Calculated properties

We ran r2SCAN+rVV10 on ordered MoSe0.5S1.5 (P3m1, trigonal) (at 300 K) and found that its median mean free path Λ of thermal energy carriers is 150 nm, its median velocity of the phonons responsible for heat conduction is 3.4 km s⁻¹ and its κ-weighted median phonon relaxation time is 34 ps.

When CsBiF6 (R-3) is calculated with r²SCAN, the Fröhlich coupling constant α for electrons is 7.37, the valence-band Fröhlich constant is 22.0 and the average LO phonon energy is 23 meV.